DFT results

When a-InGaZnO (In:Ga:Zn = 1:2:1) with one O atom replaced by N (at an O site originally bonded to Zn at 1.87 Å, Zn at 1.91 Å, In at 1.99 Å, Fermi level at the conduction band minimum, against ½N2 and ½O2) is calculated with HISS (remark: a learned potential made the glass; not checked against measurements, and a related check on crystals missed; one site in one model), the ΔEf (charge -1) is 3.37 eV.